DFT results

compound  case  method  remark  E_IS relative to neutral site + H2S(g) [eV]
regular C–C bond in the near-interface region of SiO2-covered 4H-SiC polar surfaces (structural model 4)  1.1 Å into the 4H-SiC from interface 1, the Si face, (0001), of 4H-SiC against SiO2, total charge 0, reaction: C-C + H2S → C-SH + H-C  DFT (r2SCAN)  one path at one site in one model; an end point may not be fully relaxed; not checked against measurements  1.38